{"formula": "HgCd3S4", "sg": "P-43m", "xc": "r²SCAN+rVV10", "average volume per atom [A^3/atom]": 25.2}